Calculated properties

1. Co3Ni [Pm-3m, cubic], (111) surface plane, 4.0 Å thick: mBEEF average DOS within approximately ±0.2 eV of the Fermi level 0.881 states/eV per atom, spin polarization near the Fermi level -65.35 %, max. atomic spin moment m_s 1.956 Bohr magnetons